At the DFT (r2SCAN) level, Y₂RhIr (P4/mmm) shows a mean Bader basin volume (Y) of 14.1 Å³, a mean Bader basin volume (Rh) of 24.4 Å³ and a mean Bader basin volume (Ir) of 27.2 Å³.
At the DFT (r2SCAN) level, LaMg4Zn (P-62m) shows a mean Bader basin volume (La) of 28.8 Å³, a mean Bader basin volume (Mg) of 18.1 Å³ and a mean Bader basin volume (Zn) of 42.3 Å³.
According to DFT (r2SCAN), NbCoB (P2₁/m) has a mean Bader basin volume (Nb) of 12.0 Å³, a mean Bader basin volume (Co) of 10.8 Å³ and a mean Bader basin volume (B) of 9.9 Å³.
At the DFT (r2SCAN) level, Ti3Al (Pm-3n) shows a mean Bader basin volume (Ti) of 14.6 Å³ and a mean Bader basin volume (Al) of 23.4 Å³.
At the DFT (r2SCAN) level, SrMg₃Zn₃ (P6₃/m) shows a mean Bader basin volume (Sr) of 18.9 Å³, a mean Bader basin volume (Mg) of 12.1 Å³ and a mean Bader basin volume (Zn) of 33.1 Å³.
According to r2SCAN+rVV10, Rb₃La₃HfTe₈ (R-3m) has a mean Bader basin volume (Rb) of 30.2 Å³, a mean Bader basin volume (La) of 23.8 Å³, a mean Bader basin volume (Hf) of 15.6 Å³ and a mean Bader basin volume (Te) of 51.3 Å³.
At the r2SCAN+U level, Ca₂CrF₈ (P-1) shows a mean Bader basin volume (Ca) of 11.4 Å³, a mean Bader basin volume (Cr) of 6.3 Å³ and a mean Bader basin volume (F) of 14.2 Å³.
At the r2SCAN+rVV10 level, C₁₆H₁₈ClN₃O (P-1) shows a mean Bader basin volume (C) of 9.2 Å³, a mean Bader basin volume (H) of 6.3 Å³, a mean Bader basin volume (O) of 16.8 Å³, a mean Bader basin volume (N) of 13.0 Å³ and a mean Bader basin volume (Cl) of 32.0 Å³.
At the DFT (r2SCAN) level, Ca₄IrAg (C2/c) shows a mean Bader basin volume (Ca) of 18.8 Å³, a mean Bader basin volume (Ir) of 42.4 Å³ and a mean Bader basin volume (Ag) of 56.1 Å³.
At the DFT (r2SCAN) level, Sr₂CrO₅ (C2/m) shows a mean Bader basin volume (Sr) of 18.4 Å³, a mean Bader basin volume (Cr) of 7.1 Å³ and a mean Bader basin volume (O) of 17.0 Å³.
At the DFT (r2SCAN) level, Sc₅IrPt₄ (P4/mmm) shows a mean Bader basin volume (Sc) of 9.9 Å³, a mean Bader basin volume (Ir) of 24.8 Å³ and a mean Bader basin volume (Pt) of 25.1 Å³.
According to DFT (r2SCAN), PdCuSn₄ (I4/mcm) has a mean Bader basin volume (Pd) of 19.1 Å³, a mean Bader basin volume (Cu) of 15.2 Å³ and a mean Bader basin volume (Sn) of 23.3 Å³.